Computed values

AuPdBa3 (C2/m, monoclinic) by r2SCAN -> V/N 36.2 Å³/atom
BiSb2 (Cm) by r²SCAN+rVV10 -> 44 component of the elastic stiffness tensor in Voigt notation 42.3 GPa, 55 component of the elastic stiffness tensor in Voigt notation 31.5 GPa, 66 component of the elastic stiffness tensor in Voigt notation 15.8 GPa, 15 component of the elastic stiffness tensor in Voigt notation 15.1 GPa, 25 component of the elastic stiffness tensor in Voigt notation -13.3 GPa, 35 component of the elastic stiffness tensor in Voigt notation 13.5 GPa
Zn3PdLa2 (Fmmm, orthorhombic) by r2SCAN -> interband contribution to ε_2 at 3 eV 7.9, interband contribution to ε_2 at 5 eV 5.9
Mn3Al10 (P63/mmc) by r2SCAN -> K_0 103 GPa
Sn2Ga3AuCa3 (P-62m, hexagonal) by r2SCAN -> DOS at E_F 0.19 per eV per atom
AuSr2Ge3 (Fmmm, orthorhombic) by r2SCAN -> CIELAB lightness L* 72, CIELAB a* -3, CIELAB yellow-blue coordinate b* 0.00, C* 3
Ca2IrSi3 (Fmmm) by r2SCAN -> CIELAB lightness L* 72, CIELAB a* 2, CIELAB yellow-blue coordinate b* 8, C* 8
CoTlKI4 (P21/m, monoclinic) by r²SCAN+U+rVV10 -> Co–I nearest-neighbor distance 2.60 Å, K–I nearest-neighbor distance 3.46 Å, Tl–I nearest-neighbor distance 3.51 Å